Computed values

compound & case & method & remark & result \\
\hline
CH$_{3}$CHCHC/Al$_{3}$Sc(111) with mixed Al/Sc termination & - & optB88-vdW//rev-vdW-DF2 & the same calculation in rev-vdW-DF2 missed its lab check & energy of formation from CH$_{4}$(g) and H$_{2}$(g) 3.76 eV \\
SiH3 adsorbed on Co/Si-terminated CoSi(100) precovered with 20.5 Co per nm² & 1.17 nm² cell & optB88-vdW//rev-vdW-DF2 & the same calculation in rev-vdW-DF2 missed its lab check on clean surfaces; an adsorbed state may be short-lived & energy of formation from SiH$_{4}$(g) and H$_{2}$(g) -1.95 eV; ΔΔE_ads vs. clean surface (positive = weaker binding) -0.92 eV \\
CH$_{3}$C(CH)OH adsorbed on Si-terminated MnP-type RhSi(011) (axes b < a < c) & - & optB88-vdW//rev-vdW-DF2 & the same calculation in rev-vdW-DF2 missed its lab check & ΔE$_{f}$ (vs. CH$_{4}$(g), H$_{2}$O(g), H$_{2}$(g)) 2.46 eV \\
Ru(cyclo[C(CH2CH2)CHCHCHCH]) adsorbed on Ru(10-11) & - & rev-vdW-DF2 & this method missed its lab check & formation energy, ΔE$_{form}$, using solid Ru, CH$_{4}$ gas and H$_{2}$ gas as references 5.63 eV \\
F on O's site in amorphous InGaZnO4 of low density (4.75 g/cm³) & at an O site originally bonded to In at 2.11 Å, In at 2.14 Å, In at 2.26 Å, Fermi level at the conduction band minimum, against ½F2 and ½O2 & DD-PBE0 & a learned potential made the glass; not checked against measurements; one site in one model & energy required to form the defect in charge state +1 -0.67 eV; energy required to form the defect in charge state -1 -1.06 eV \\
O-vacancy defect near the Hf$_{0.5}$Zr$_{0.5}$O$_{2}$(100) (orthorhombic)/SiO$_{2}$ (amorphous) interface & 1.8 Å into the orthorhombic Hf0.5Zr0.5O2 from interface 1, at a site bonded to 2 Hf + 1 Zr, Fermi level at the VBM of orthorhombic Hf0.5Zr0.5O2, against O2 molecules & r²SCAN & one site in one model; not checked against measurements & formation energy of the +1 charge state 3.34 eV; formation energy of the 0 charge state 6.66 eV; formation energy of the -1 charge state 11.09 eV; formation energy of the -2 charge state 15.32 eV \\
CCCHCHCHCC on Mo(110) & - & r2SCAN+rVV10//rev-vdW-DF2 & the same calculation in rev-vdW-DF2 missed its lab check & energy of formation from CH$_{4}$(g) and H$_{2}$(g) 6.62 eV \\
OSiO surface species on an WSi$_{2}$(112) slab (tetragonal, Si-terminated) & - & optB88-vdW//rev-vdW-DF2 & the same calculation in rev-vdW-DF2 missed its lab check; the surface itself rearranges & ΔE$_{f}$ (vs. H$_{2}$O(g), SiH$_{4}$(g), H$_{2}$(g)) -2.84 eV \\
SiN(CH3)2 adsorbed on Ni/Si-terminated NiSi(111) & - & r2SCAN+rVV10//rev-vdW-DF2 & the same calculation in rev-vdW-DF2 missed its lab check & energy of formation from CH$_{4}$(g), NH$_{3}$(g), SiH$_{4}$(g) and H$_{2}$(g) 0.24 eV \\
AlF(N(CH$_{3}$)$_{2}$)3 adsorbed on the mixed Al–Rh termination of RhAl(110) & - & rev-vdW-DF2 & this method missed its lab check & ΔE$_{f}$ (vs. Al(s), CH$_{4}$(g), NH$_{3}$(g), HF(g), H$_{2}$(g)) 1.04 eV \\
F on O's site in amorphous In-Ga-Zn oxide (In:Ga:Zn = 3:1:1) & mean over sites, Fermi level at the conduction band minimum, against ½F2 and ½O2 & r²SCAN & a learned potential made the glass; not checked against measurements; the sites that gave a value needn't be typical; some sites trap no further electrons; some of its traps are shallow in r2SCAN, and may ionise in a larger cell & energy required to form the defect in charge state -1 0.78 eV \\
CH$_{3}$N(CH$_{2}$)CH$_{2}$CH$_{2}$N(CH$_{3}$)CH$_{3}$/CoAl(110) with mixed Al/Co termination & - & rev-vdW-DF2 & this method missed its lab check & ΔE$_{f}$ (vs. CH$_{4}$(g), NH$_{3}$(g), H$_{2}$(g)) 4.70 eV \\
SiCl/CoSi$_{2}$(110) with mixed Co/Si termination & - & RPBE//rev-vdW-DF2 & the same calculation in rev-vdW-DF2 missed its lab check & ΔE$_{f}$ (vs. SiH$_{4}$(g), HCl(g), H$_{2}$(g)) -1.37 eV \\
F_i defect in amorphous In-Ga oxide, cation ratio In:Ga = 3:1 & site where it relaxes to a fluoride ion in the -1 charge state, d(F–In) = 2.25, 2.36, 2.37 Å, E$_{F}$ = E$_{C}$, μ_F = ½E(F$_{2}$) & HISS & a learned potential made the glass; not checked against measurements; one site in one model & energy required to form the defect in charge state -1 -3.43 eV \\
atomic Cu adsorbed on Cu(111) & - & optB88-vdW//rev-vdW-DF2 & the same calculation in rev-vdW-DF2 missed its lab check & E$_{form}$ relative to bulk Cu 0.76 eV \\
interstitial O$_{2}$ molecule in 1:1:4 amorphous In-Ga-Zn oxide (ratio In:Ga:Zn) & void-adjacent site, q = 0 geometry: triplet O$_{2}$, no metal bond on one O, d(O–Zn) = 2.38 Å for the other, E$_{F}$ = E$_{CBM}$, referenced to gas-phase O$_{2}$ & HISS & a learned potential made the glass; not checked against measurements, and a related check on crystals missed; without dispersion; one site in one model & energy required to form the defect in charge state 0 1.44 eV; energy required to form the defect in charge state -1 0.05 eV; energy required to form the defect in charge state -2 -1.07 eV \\